First-principles data

| formula | symmetry | functional | remark | result |
|---|---|---|---|---|
| MoNb2Ru3 | P4/mmm | optB88-vdW | - | density of states N(E) averaged over approximately EF ± 0.2 eV 1.279 states/eV per atom |
| ScFe | Pm-3m | PBEsol+SOC | - | density of states N(E) averaged over approximately EF ± 0.4 eV 1.430 states/eV per atom; highest spin magnetic moment among all atomic sites 0.951 μB; largest absolute orbital contribution to an atom's magnetic moment 0.056 μB |
| Ca2La2Zn | Cmcm | BLYP | doubtful: it includes the strain energy of another functional's geometry | formation energy referenced to the I4/mmm phases of Ca4Zn and La4Zn 35.48 meV/atom |
| Mo2CrS2Se4 | P3m1 | rSCAN | not the ground state; doubtful: it includes the strain energy of another functional's geometry | formation energy from the elements -0.67 eV atom⁻¹ |